Relaxed structures from a DFT study of N on Ge's site at the 30° Shockley partial in Ge (Fd-3m)

They can include metastable forms and reference structures, such as a clean host or a free molecule. Learned potentials proposed many of the starting structures, and made any amorphous part.

The defect in the dipole's cell (Ge575N, charge +1), relaxed in r2SCAN:
576
Lattice="21.4749 -19.7064 0.976 20.3655 19.7064 -0.8394 0 0 16.0607" pbc="T T T"
Ge 12.544 9.423 -0.325
Ge 28.725 10.258 -0.257
Ge 17.228 6.145 -0.163
Ge 26.484 6.971 -0.18
Ge 19.523 9.419 -0.158
Ge 26.403 9.414 -0.164
Ge 14.898 10.235 -0.194
Ge 14.882 12.703 -0.188
Ge 21.941 2.862 -0.054
Ge 17.281 3.686 -0.095
Ge 24.226 3.729 -0.056
Ge 24.165 6.205 -0.103
Ge 19.548 6.96 -0.132
Ge 21.823 10.249 -0.063
Ge 21.851 12.694 -0.127
Ge 17.216 13.515 -0.13
Ge 24.168 13.511 -0.142
Ge 24.207 15.966 -0.078
Ge 17.282 15.971 -0.041
Ge 19.635 16.753 0.005
Ge 19.746 -0.414 0.087
Ge 15.2 0.405 0.072
Ge 22.045 0.406 0.063
Ge 12.935 -0.429 0.152
Ge 12.969 -2.901 0.286
Ge 26.888 -2.86 0.266
Ge 29.328 -6.946 0.425
Ge 10.746 -6.302 0.46
Ge 31.664 -6.09 0.527
Ge 10.738 -3.896 0.46
Ge 31.666 -3.592 0.465
Ge 8.407 -7.02 0.583
Ge 6.142 -2.897 0.701
Ge 34.038 -2.833 0.88
Ge 6.203 -0.413 0.878
Ge 3.946 0.418 0.981
Ge 41.302 -0.464 1.128
Ge 39.018 0.397 1.175
Ge 4.233 2.879 1.206
Ge 34.262 -0.385 1.349
Ge 6.604 3.68 1.286
Ge 6.651 6.15 1.37
Ge 34.562 3.768 1.495
Ge 34.583 6.206 1.538
Ge 9 6.94 1.58
Ge 11.356 10.27 1.641
Ge 32.257 3.001 1.717
Ge 29.956 7.012 1.671
Ge 29.938 9.45 1.691
Ge 9.601 -0.651 1.794
Ge 11.441 2.815 1.755
Ge 13.764 3.676 1.834
Ge 13.723 6.142 1.75
Ge 27.665 6.157 1.807
Ge 16.057 6.965 1.832
Ge 16.097 9.423 1.844
Ge 25.323 12.683 1.844
Ge 18.46 2.864 1.938
Ge 25.415 2.873 1.927
Ge 20.771 3.671 1.943
Ge 27.709 3.703 1.86
Ge 20.713 6.125 1.882
Ge 22.986 7.018 1.942
Ge 25.24 10.247 1.89
Ge 18.461 10.253 1.886
Ge 18.369 12.7 1.881
Ge 20.716 13.414 1.927
Ge 30.09 -0.391 2.017
Ge 25.549 0.415 2.017
Ge 20.778 15.91 2.021
Ge 23.076 16.789 1.958
Ge 16.288 -0.417 2.133
Ge 23.252 -0.418 2.059
Ge 11.752 0.387 2.132
Ge 18.587 0.409 2.092
Ge 22.85 9.516 2.119
Ge 18.769 -16.831 2.192
Ge 21.087 -15.993 2.173
Ge 21.138 -13.532 2.248
Ge 21.068 -3.691 2.208
Ge 16.422 -2.874 2.225
Ge 23.381 -2.873 2.212
Ge 16.525 -12.69 2.306
Ge 23.465 -12.712 2.263
Ge 16.522 -10.24 2.331
Ge 23.481 -10.249 2.295
Ge 18.835 -9.422 2.29
Ge 25.811 -9.434 2.343
Ge 18.813 -6.967 2.278
Ge 25.798 -6.969 2.322
Ge 14.174 -6.164 2.345
Ge 21.126 -6.148 2.267
Ge 14.13 -3.709 2.291
Ge 28.083 -3.677 2.32
Ge 28.126 -6.144 2.404
Ge 9.582 -3.008 2.435
Ge 30.404 -2.818 2.397
Ge 32.24 0.644 2.357
Ge 30.499 -10.279 2.51
Ge 11.892 -9.458 2.452
Ge 11.882 -7.02 2.479
Ge 32.844 -6.95 2.572
Ge 7.264 -6.212 2.611
Ge 7.276 -3.777 2.655
Ge 35.192 -6.165 2.783
Ge 7.575 0.363 2.808
Ge 35.236 -3.698 2.869
Ge 37.605 -2.901 2.948
Ge 2.83 -0.439 2.983
Ge 0.548 0.405 3.044
Ge 37.892 -0.443 3.175
Ge 35.637 0.399 3.273
Ge 7.802 2.815 3.276
Ge 35.698 2.884 3.448
Ge 10.179 6.08 3.624
Ge 33.428 7.012 3.566
Ge 10.175 3.582 3.687
Ge 31.098 3.886 3.691
Ge 31.091 6.292 3.691
Ge 12.516 6.939 3.726
Ge 12.528 9.422 3.677
Ge 28.797 10.243 3.73
Ge 26.502 6.971 3.821
Ge 26.489 9.422 3.814
Ge 14.87 10.244 3.801
Ge 14.875 12.714 3.831
Ge 14.973 2.882 3.885
Ge 28.869 2.892 3.864
Ge 17.305 3.719 3.924
Ge 24.252 3.679 3.934
Ge 24.2 6.134 3.879
Ge 17.263 6.201 3.855
Ge 19.623 7.015 3.884
Ge 19.838 9.52 3.872
N 21.848 10.232 3.873
Ge 21.856 12.364 3.89
Ge 24.143 13.418 3.868
Ge 17.215 13.514 3.899
Ge 24.185 15.914 3.934
Ge 28.903 0.421 3.998
Ge 21.951 2.858 3.96
Ge 17.263 15.974 3.982
Ge 19.605 16.787 4.003
Ge 19.795 -0.415 4.088
Ge 26.637 -0.408 4.08
Ge 15.088 0.42 4.12
Ge 22.094 0.404 4.065
Ge 22.22 -16.825 4.173
Ge 17.637 -15.989 4.224
Ge 24.559 -15.993 4.196
Ge 17.595 -3.696 4.231
Ge 24.559 -3.696 4.245
Ge 19.897 -2.871 4.204
Ge 12.777 -0.442 4.23
Ge 17.672 -13.53 4.293
Ge 24.62 -13.529 4.275
Ge 19.986 -12.706 4.265
Ge 26.961 -12.717 4.341
Ge 19.992 -10.247 4.296
Ge 15.364 -9.423 4.349
Ge 22.313 -9.428 4.299
Ge 15.345 -6.973 4.341
Ge 22.292 -6.969 4.285
Ge 17.651 -6.151 4.287
Ge 24.614 -6.155 4.313
Ge 12.978 -2.893 4.307
Ge 26.872 -2.859 4.286
Ge 13.062 -10.264 4.43
Ge 26.988 -10.246 4.365
Ge 29.334 -6.946 4.439
Ge 29.33 -9.431 4.488
Ge 10.706 -6.167 4.484
Ge 31.673 -6.093 4.538
Ge 10.689 -3.702 4.49
Ge 31.684 -3.599 4.474
Ge 8.413 -7.016 4.6
Ge 6.159 -2.962 4.707
Ge 6.385 -0.482 4.824
Ge 34.074 -2.856 4.877
Ge 4.096 0.402 4.942
Ge 32.31 0.638 4.924
Ge 41.231 -0.442 5.176
Ge 38.944 0.403 5.247
Ge 4.256 2.873 5.207
Ge 34.447 -0.423 5.255
Ge 6.617 3.677 5.278
Ge 6.659 6.148 5.372
Ge 34.585 3.776 5.477
Ge 34.591 6.213 5.548
Ge 32.29 2.99 5.598
Ge 9.006 6.94 5.59
Ge 22.853 9.528 5.61
Ge 29.951 7.019 5.737
Ge 29.936 9.455 5.737
Ge 11.358 10.273 5.654
Ge 11.411 2.797 5.782
Ge 13.712 6.13 5.763
Ge 27.659 6.16 5.824
Ge 16.05 6.957 5.843
Ge 22.988 7.028 5.815
Ge 16.095 9.416 5.782
Ge 18.46 10.25 5.845
Ge 25.244 10.248 5.764
Ge 30.264 -0.364 5.925
Ge 13.746 3.658 5.852
Ge 27.703 3.707 5.867
Ge 20.719 6.129 5.899
Ge 18.375 12.697 5.905
Ge 25.319 12.683 5.867
Ge 20.722 13.417 5.884
Ge 20.782 15.914 5.949
Ge 18.467 2.867 5.951
Ge 25.411 2.874 5.953
Ge 20.777 3.674 5.956
Ge 23.085 16.792 5.959
Ge 16.328 -0.418 6.098
Ge 23.224 -0.419 6.109
Ge 18.617 0.411 6.071
Ge 25.512 0.416 6.086
Ge 18.755 -16.826 6.218
Ge 21.079 -15.991 6.196
Ge 21.065 -3.692 6.226
Ge 16.428 -2.875 6.23
Ge 23.376 -2.873 6.231
Ge 21.134 -13.53 6.267
Ge 16.532 -12.688 6.315
Ge 23.461 -12.705 6.282
Ge 16.524 -10.238 6.346
Ge 23.482 -10.242 6.311
Ge 18.836 -9.42 6.309
Ge 18.811 -6.965 6.298
Ge 25.806 -6.96 6.337
Ge 21.124 -6.148 6.286
Ge 14.136 -3.712 6.311
Ge 28.1 -3.658 6.33
Ge 11.579 0.361 6.255
Ge 11.892 -9.462 6.443
Ge 25.815 -9.427 6.36
Ge 11.887 -7.025 6.442
Ge 14.18 -6.166 6.353
Ge 28.138 -6.131 6.415
Ge 30.435 -2.8 6.398
Ge 30.502 -10.28 6.524
Ge 32.839 -6.947 6.591
Ge 7.258 -6.215 6.631
Ge 9.55 -2.994 6.578
Ge 7.255 -3.782 6.703
Ge 35.184 -6.158 6.808
Ge 35.222 -3.688 6.904
Ge 2.899 -0.434 6.932
Ge 7.388 0.405 6.921
Ge 37.583 -2.89 6.974
Ge 0.615 0.408 7.008
Ge 37.741 -0.422 7.24
Ge 9.53 -0.643 7.254
Ge 7.766 2.842 7.303
Ge 35.439 0.448 7.358
Ge 35.654 2.914 7.473
Ge 10.173 6.086 7.641
Ge 33.43 7.013 7.58
Ge 10.157 3.591 7.706
Ge 31.155 3.702 7.689
Ge 31.136 6.165 7.696
Ge 12.516 6.941 7.74
Ge 12.548 9.424 7.678
Ge 28.721 10.257 7.722
Ge 26.483 6.97 7.829
Ge 26.398 9.412 7.798
Ge 14.904 10.238 7.793
Ge 21.822 10.253 7.805
Ge 14.884 12.705 7.838
Ge 29.071 0.449 7.949
Ge 14.967 2.854 7.896
Ge 28.866 2.897 7.872
Ge 17.282 3.687 7.937
Ge 24.226 3.729 7.926
Ge 17.23 6.145 7.869
Ge 24.164 6.205 7.86
Ge 19.549 6.96 7.895
Ge 19.523 9.418 7.893
Ge 21.848 12.697 7.925
Ge 17.218 13.519 7.913
Ge 24.166 13.513 7.886
Ge 21.942 2.862 7.978
Ge 17.282 15.975 7.983
Ge 24.205 15.968 7.955
Ge 19.634 16.764 7.989
Ge 19.747 -0.414 8.116
Ge 26.763 -0.405 8.063
Ge 15.201 0.405 8.102
Ge 22.045 0.406 8.093
Ge 22.237 -16.823 8.18
Ge 17.616 -15.991 8.248
Ge 24.574 -15.993 8.2
Ge 17.586 -3.692 8.249
Ge 19.889 -2.87 8.221
Ge 12.936 -0.429 8.183
Ge 17.661 -13.53 8.312
Ge 24.628 -13.53 8.282
Ge 19.98 -12.707 8.283
Ge 19.992 -10.247 8.312
Ge 22.315 -9.426 8.317
Ge 22.298 -6.966 8.3
Ge 17.64 -6.149 8.304
Ge 24.622 -6.149 8.327
Ge 24.567 -3.688 8.258
Ge 12.969 -2.901 8.315
Ge 26.888 -2.859 8.299
Ge 26.969 -12.724 8.351
Ge 26.992 -10.251 8.378
Ge 13.044 -10.247 8.448
Ge 15.357 -9.429 8.365
Ge 15.334 -6.978 8.359
Ge 29.33 -9.431 8.501
Ge 29.329 -6.944 8.456
Ge 10.745 -6.302 8.488
Ge 10.737 -3.895 8.486
Ge 31.666 -3.591 8.496
Ge 8.406 -7.021 8.614
Ge 31.664 -6.088 8.557
Ge 6.141 -2.895 8.732
Ge 34.038 -2.833 8.911
Ge 6.204 -0.411 8.909
Ge 3.947 0.422 9.006
Ge 41.302 -0.455 9.132
Ge 39.018 0.401 9.202
Ge 4.234 2.882 9.233
Ge 6.605 3.684 9.311
Ge 34.261 -0.384 9.38
Ge 6.653 6.153 9.397
Ge 34.561 3.769 9.526
Ge 34.581 6.208 9.57
Ge 9.003 6.941 9.608
Ge 32.255 3.003 9.749
Ge 29.947 7.015 9.696
Ge 29.904 9.451 9.708
Ge 11.369 10.271 9.661
Ge 9.601 -0.651 9.821
Ge 11.436 2.811 9.783
Ge 13.716 6.136 9.777
Ge 27.655 6.162 9.831
Ge 16.035 9.421 9.838
Ge 22.998 9.412 9.845
Ge 25.301 10.232 9.844
Ge 25.403 2.897 9.943
Ge 13.757 3.67 9.862
Ge 27.703 3.709 9.885
Ge 20.711 6.137 9.914
Ge 16.044 6.958 9.859
Ge 23.019 6.965 9.897
Ge 18.358 10.24 9.894
Ge 18.373 12.699 9.921
Ge 25.311 12.681 9.874
Ge 20.697 13.518 9.942
Ge 30.089 -0.388 10.049
Ge 25.543 0.432 10.042
Ge 18.458 2.861 9.969
Ge 20.769 3.681 9.973
Ge 20.754 15.974 10.012
Ge 23.076 16.804 9.988
Ge 23.251 -0.415 10.09
Ge 18.586 0.407 10.121
Ge 18.769 -16.828 10.223
Ge 21.089 -15.99 10.202
Ge 21.068 -3.689 10.239
Ge 23.38 -2.87 10.243
Ge 16.286 -0.42 10.163
Ge 11.751 0.384 10.163
Ge 21.14 -13.53 10.277
Ge 16.524 -12.69 10.336
Ge 23.467 -12.711 10.294
Ge 23.484 -10.248 10.326
Ge 18.833 -9.421 10.323
Ge 18.813 -6.966 10.309
Ge 21.126 -6.146 10.298
Ge 14.126 -3.712 10.32
Ge 16.42 -2.877 10.254
Ge 16.519 -10.239 10.364
Ge 25.815 -9.433 10.374
Ge 25.8 -6.968 10.353
Ge 14.17 -6.167 10.375
Ge 28.127 -6.141 10.437
Ge 28.082 -3.672 10.353
Ge 30.405 -2.816 10.43
Ge 32.239 0.647 10.388
Ge 30.509 -10.279 10.534
Ge 11.869 -9.459 10.476
Ge 11.877 -7.021 10.509
Ge 9.581 -3.008 10.461
Ge 32.845 -6.949 10.599
Ge 7.253 -6.215 10.641
Ge 7.277 -3.777 10.685
Ge 35.194 -6.166 10.812
Ge 7.58 0.375 10.833
Ge 35.24 -3.698 10.897
Ge 37.61 -2.896 10.977
Ge 2.833 -0.43 11.009
Ge 0.546 0.403 11.066
Ge 37.894 -0.44 11.204
Ge 35.637 0.399 11.302
Ge 7.803 2.823 11.303
Ge 35.698 2.885 11.478
Ge 33.421 7.013 11.596
Ge 10.175 3.584 11.716
Ge 31.091 3.891 11.721
Ge 10.18 6.081 11.654
Ge 31.081 6.298 11.721
Ge 12.52 9.422 11.709
Ge 12.515 6.938 11.756
Ge 26.464 9.419 11.845
Ge 14.854 10.241 11.832
Ge 28.774 10.239 11.763
Ge 14.949 2.853 11.915
Ge 28.86 2.9 11.895
Ge 17.218 6.136 11.885
Ge 24.195 6.151 11.907
Ge 19.539 6.954 11.913
Ge 26.5 6.972 11.852
Ge 19.526 9.413 11.897
Ge 21.84 10.236 11.9
Ge 14.872 12.712 11.861
Ge 21.862 12.691 11.927
Ge 17.21 13.519 11.929
Ge 24.178 13.515 11.9
Ge 28.9 0.428 12.029
Ge 21.948 2.864 11.99
Ge 17.271 3.677 11.954
Ge 24.246 3.695 11.963
Ge 17.265 15.978 12.012
Ge 24.228 15.973 11.964
Ge 19.601 16.805 12.035
Ge 19.794 -0.414 12.118
Ge 26.63 -0.39 12.111
Ge 22.091 0.409 12.095
Ge 22.22 -16.827 12.2
Ge 24.56 -15.993 12.225
Ge 19.896 -2.87 12.234
Ge 15.074 0.4 12.151
Ge 17.636 -15.986 12.254
Ge 17.672 -13.528 12.322
Ge 24.622 -13.53 12.304
Ge 19.988 -12.707 12.296
Ge 19.993 -10.247 12.326
Ge 22.315 -9.428 12.33
Ge 22.293 -6.968 12.315
Ge 17.649 -6.151 12.317
Ge 24.616 -6.153 12.344
Ge 17.593 -3.696 12.262
Ge 24.559 -3.693 12.276
Ge 12.97 -2.904 12.338
Ge 26.869 -2.847 12.317
Ge 12.766 -0.456 12.261
Ge 26.964 -12.718 12.371
Ge 26.996 -10.247 12.394
Ge 15.349 -9.424 12.378
Ge 15.342 -6.973 12.371
Ge 13.04 -10.263 12.46
Ge 29.341 -9.432 12.517
Ge 29.336 -6.947 12.469
Ge 10.696 -6.171 12.514
Ge 10.681 -3.709 12.52
Ge 31.688 -3.6 12.504
Ge 8.402 -7.02 12.63
Ge 31.676 -6.095 12.568
Ge 6.186 -2.924 12.738
Ge 34.079 -2.857 12.907
Ge 6.402 -0.458 12.855
Ge 4.1 0.405 12.972
Ge 32.31 0.638 12.954
Ge 41.228 -0.431 13.204
Ge 4.256 2.874 13.238
Ge 34.449 -0.423 13.285
Ge 38.942 0.41 13.277
Ge 6.618 3.677 13.309
Ge 6.661 6.148 13.404
Ge 34.583 3.777 13.506
Ge 32.287 2.992 13.627
Ge 34.587 6.214 13.577
Ge 9.008 6.939 13.621
Ge 11.364 10.271 13.695
Ge 11.405 2.793 13.814
Ge 13.704 6.123 13.798
Ge 29.944 7.022 13.773
Ge 16.031 9.414 13.85
Ge 29.908 9.457 13.782
Ge 13.739 3.652 13.883
Ge 27.697 3.713 13.903
Ge 20.713 6.138 13.927
Ge 27.651 6.167 13.862
Ge 16.036 6.949 13.875
Ge 23.02 6.963 13.919
Ge 22.998 9.41 13.945
Ge 18.357 10.234 13.894
Ge 25.301 10.228 13.871
Ge 18.378 12.693 13.926
Ge 25.307 12.676 13.896
Ge 20.703 13.513 13.935
Ge 30.264 -0.363 13.954
Ge 18.462 2.862 13.98
Ge 25.399 2.9 13.996
Ge 20.771 3.682 13.986
Ge 20.764 15.968 14.016
Ge 23.088 16.804 13.993
Ge 16.324 -0.422 14.129
Ge 23.223 -0.415 14.139
Ge 18.614 0.408 14.103
Ge 25.505 0.434 14.122
Ge 18.753 -16.822 14.248
Ge 21.081 -15.996 14.227
Ge 21.136 -13.534 14.297
Ge 16.53 -12.688 14.344
Ge 23.462 -12.707 14.312
Ge 23.485 -10.244 14.341
Ge 18.833 -9.42 14.336
Ge 18.81 -6.965 14.328
Ge 21.123 -6.147 14.316
Ge 14.133 -3.715 14.342
Ge 21.064 -3.69 14.257
Ge 16.425 -2.878 14.261
Ge 23.375 -2.871 14.261
Ge 11.575 0.357 14.286
Ge 16.519 -10.237 14.373
Ge 25.818 -9.428 14.389
Ge 25.807 -6.961 14.366
Ge 14.176 -6.169 14.384
Ge 28.138 -6.13 14.444
Ge 28.1 -3.656 14.358
Ge 30.436 -2.8 14.427
Ge 11.873 -9.462 14.48
Ge 11.882 -7.026 14.472
Ge 30.507 -10.281 14.56
Ge 32.839 -6.949 14.623
Ge 9.549 -2.998 14.613
Ge 7.246 -6.221 14.663
Ge 7.255 -3.786 14.733
Ge 35.183 -6.161 14.84
Ge 35.227 -3.69 14.938
Ge 37.588 -2.889 15.007
Ge 2.901 -0.429 14.965
Ge 0.611 0.397 15.049
Ge 7.393 0.413 14.958
Ge 9.53 -0.646 15.288
Ge 37.743 -0.421 15.271
Ge 7.767 2.846 15.338
Ge 35.441 0.447 15.388
Ge 35.653 2.914 15.502
Ge 33.43 7.012 15.61
Ge 10.159 3.593 15.739
Ge 31.154 3.702 15.719
Ge 10.173 6.087 15.676
Ge 31.136 6.164 15.727
Ge 12.515 6.941 15.776
Ge 14.966 2.854 15.927
Ge 28.866 2.897 15.903
Ge 29.071 0.448 15.98
Ge 26.762 -0.405 16.09
Ge 22.233 -16.832 16.215
Ge 24.572 -15.998 16.232
Ge 17.615 -15.99 16.278
Ge 17.661 -13.53 16.342
Ge 24.627 -13.534 16.314
Ge 19.98 -12.709 16.312
Ge 19.992 -10.248 16.339
Ge 22.314 -9.427 16.344
Ge 22.298 -6.967 16.329
Ge 17.64 -6.149 16.335
Ge 17.586 -3.692 16.279
Ge 24.567 -3.689 16.287
Ge 19.889 -2.87 16.252
Ge 26.968 -12.728 16.382
Ge 26.991 -10.254 16.41
Ge 15.357 -9.429 16.394
Ge 15.333 -6.978 16.389
Ge 24.622 -6.15 16.357
Ge 13.045 -10.247 16.475
Ge 29.328 -9.432 16.532
